Within DFT-PBE, CeBC3 (space group Amm2, #38) is found to have a ΔH_f of -0.2 eV per atom.